YIn3Se6 [R3] by DFT (r2SCAN) => ΔHf -1.00 eV atom⁻¹
eta-Hf4Zn2N by r²SCAN+rVV10 => ΔHf -0.76 eV atom⁻¹